Calculated properties

Within GGA-PBEsol, TiCuAgF8 in P3m1 is found to have a density of electronic states g(E) within roughly 0.4 eV on either side of the Fermi level of 0.559 states/eV per atom, a spin polarisation in the vicinity of the Fermi level of -30.03 % and a largest local magnetic moment (spin contribution) of 0.388 Bohr magnetons. Within LDA, Ca6TaSO7 in F-43m is found to have a density of electronic states g(E) within roughly 0.4 eV on either side of the Fermi level of 0.291 states/eV per atom.